Computed values

formula	space group	theory	remark	energy of mixing from MoN and TiN in the Pm-3m structure [meV/atom]
MoTi2N3	P4/mmm	DFT (PBEsol)	doubtful: the cell and its end members may not have kept one structure	-17.93